DFT results

Within ωB97M-V//r2SCAN+rVV10, bis(cyclopentadienyl)nickel adsorbed on OH-terminated amorphous SiO2 (4.1 OH nm⁻²) (supercell area of 1.45 nm²) (remark: not checked against measurements; one patch of a glass that a learned potential made; the slab has a lower form) is found to have a molecular adsorption energy, E(surface + molecule) − E(surface) − E(molecule) of -0.88 eV.

MoO2Cl2 adsorbed on Mo(110) with a (2×1) overlayer of 0.5 ML O in threefold hollow sites (supercell area of 1.12 nm²) was studied in rev-vdW-DF2//r2SCAN+rVV10 (remark: not checked against measurements; a bond of the adsorbed molecule is much longer than in the gas), where its molecular adsorption energy, E(surface + molecule) − E(surface) − E(molecule) equals -2.13 eV.

Within ωB97M-V//r2SCAN+rVV10, H2O adsorbed on a full inhibitor layer of butanoic acid (bound by nPrCOOH + NH2* → C4H7O2* + NH3; 4.3 per nm²) on amorphous Si3N4 with surface densities of 4.3 NH2 and 4.3 NH per nm² (supercell area of 1.16 nm²) (remark: r2SCAN+rVV10 missed its lab check on layers' densities and losses; one patch of a glass that a learned potential made; the slab has a lower form) is found to have a molecular adsorption energy, E(surface + molecule) − E(surface) − E(molecule) of -0.63 eV.

Within rev-vdW-DF2//r2SCAN+rVV10, bis(ethylcyclopentadienyl)ruthenium adsorbed on a full inhibitor layer of butanoic acid (bound by nPrCOOH → C4H7O2* + ½ H2; 5.6 per nm²), less one molecule per cell, on clean TiN(100) (supercell area of 1.78 nm²) (remark: not checked against measurements) is found to have a molecular adsorption energy, E(surface + molecule) − E(surface) − E(molecule) of -0.63 eV.

Within r2SCAN+rVV10, trichloro(cyclopentadienyl)hafnium adsorbed on a full inhibitor layer of butanethiol (bound by BuSH → C4H9S* + ½ H2; 6.1 per nm²) on bare W(110) surface (supercell area of 1.48 nm²) (remark: not checked against measurements) is found to have a molecular adsorption energy, E(surface + molecule) − E(surface) − E(molecule) of -0.32 eV.

Tetrakis(dimethylamido)hafnium adsorbed on a full inhibitor layer of aniline (bound by aniline → C6H6N* + ½ H2; 3.3 per nm²), less one molecule per cell, on bare Ru(10-10) surface (supercell area of 0.92 nm²) was studied in optB88-vdW//r2SCAN+rVV10 (remark: not checked against measurements; crowded by its periodic images; its electronic state is in doubt; r2SCAN+rVV10's magnetism here may be an artefact), where its molecular adsorption energy, E(surface + molecule) − E(surface) − E(molecule) equals -1.44 eV.

Within r2SCAN+rVV10, bis(cyclopentadienyl)ruthenium adsorbed on bare WC(0001), W-terminated (supercell area of 0.88 nm²) (remark: not checked against measurements; a lower, reacted state exists; the adsorbed molecule has a nearly broken bond) is found to have a molecular adsorption energy, E(surface + molecule) − E(surface) − E(molecule) of -2.34 eV.

Within r2SCAN+rVV10, bis(ethylcyclopentadienyl)ruthenium adsorbed on a full inhibitor layer of bis(dimethylamino)dimethylsilane (bound by SiMe2(NMe2)2 + H* → SiC4H12N* + C2H7N; 2.0 per nm²) on amorphous MoO3 with an OH density of 4.1 nm⁻², as a model of native Mo oxide (supercell area of 1.46 nm²) (remark: not checked against measurements; one patch of a glass that a learned potential made) is found to have a molecular adsorption energy, E(surface + molecule) − E(surface) − E(molecule) of -0.76 eV.

Within r2SCAN+rVV10, tris(dimethylamino)silane adsorbed on a full inhibitor layer of aniline (bound by aniline → C6H6N* + ½ H2; 5.4 per nm²), less one molecule per cell, on bare Cu(111) surface (supercell area of 1.48 nm²) (remark: not checked against measurements) is found to have a molecular adsorption energy, E(surface + molecule) − E(surface) − E(molecule) of -0.56 eV.

Within r2SCAN+rVV10, tetrakis(dimethylamido)hafnium adsorbed on a full inhibitor layer of (dimethylamino)dimethyl(3,3,3-trifluoropropyl)silane (bound by SiMe2(C2H4CF3)(NMe2) + H* → SiC5H10F3* + C2H7N; 1.7 per nm²), less one molecule per cell, on amorphous HfO2 with 6.7 OH per nm² (1.19 nm² cell) (remark: not checked against measurements; one patch of a glass that a learned potential made) is found to have a molecular adsorption energy, E(surface + molecule) − E(surface) − E(molecule) of -1.36 eV.

Within rev-vdW-DF2//r2SCAN+rVV10, bis(ethylcyclopentadienyl)ruthenium adsorbed on a full inhibitor layer of acetylacetone (enol) (bound by Hacac + OH* → C5H7O2* + H2O; 2.5 per nm²) on amorphous RuO2 film on Ru(0001) bearing 3.8 OH/nm² (model of the native oxide on Ru) (supercell area of 1.57 nm²) (remark: not checked against measurements; its electronic state is in doubt; one patch of a glass that a learned potential made) is found to have a molecular adsorption energy, E(surface + molecule) − E(surface) − E(molecule) of -1.14 eV.

MoCl5 adsorbed on a full inhibitor layer of trimethoxy(propyl)silane (bound by Si(nPr)(OMe)3 + H* → SiC5H13O2* + CH4O; 2.3 per nm²), less one molecule per cell, on hydroxylated monoclinic ZrO2(-111) with 4.5 bridging OH nm⁻² (supercell area of 1.33 nm²) was studied in HSE06-D3(BJ)//r2SCAN+rVV10 (remark: not checked against measurements), where its molecular adsorption energy, E(surface + molecule) − E(surface) − E(molecule) equals -1.89 eV.

H2 adsorbed on a full inhibitor layer of trimethoxy(propyl)silane (bound by Si(nPr)(OMe)3 → SiC5H13O2* + CH3O*; 1.3 per nm²) on clean C54-TiSi2(001) (supercell area of 1.57 nm²) was studied in r2SCAN+rVV10 (remark: this method missed its lab check on layers' densities and losses; the slab has a lower form), where its molecular adsorption energy, E(surface + molecule) − E(surface) − E(molecule) equals -0.36 eV.

MoO2Cl2 adsorbed on a full inhibitor layer of butylphosphonic acid (bound by BuPO3H2 + OH* → PC4H10O3* + H2O; 1.4 per nm²) on a-WO3 surface (4.1 OH nm⁻²) representing the native oxide of tungsten (supercell area of 1.46 nm²) was studied in rev-vdW-DF2//r2SCAN+rVV10 (remark: not checked against measurements; includes a rearrangement of the surface; one patch of a glass that a learned potential made), where its molecular adsorption energy, E(surface + molecule) − E(surface) − E(molecule) equals -0.58 eV.

Within rev-vdW-DF2//r2SCAN+rVV10, tetrakis(dimethylamido)hafnium adsorbed on a full inhibitor layer of butanal (bound by butanal → C4H7O* + ½ H2; 6.1 per nm²), less one molecule per cell, on bare Co(0001) surface (supercell area of 1.47 nm²) (remark: not checked against measurements; the reference layer relaxed to a lower form) is found to have a molecular adsorption energy, E(surface + molecule) − E(surface) − E(molecule) of -0.56 eV.

MoO2Cl2 adsorbed on a full inhibitor layer of bis(dimethylamino)dimethylsilane (bound by SiMe2(NMe2)2 → SiC4H12N* + C2H6N*; 1.3 per nm²), less one molecule per cell, on bare cubic TaN(100), distorted (1.54 nm² cell) was studied in r2SCAN+rVV10 (remark: not checked against measurements; its electronic state is in doubt; the ideal slab's distortion is peculiar to this cell), where its molecular adsorption energy, E(surface + molecule) − E(surface) − E(molecule) equals -6.79 eV.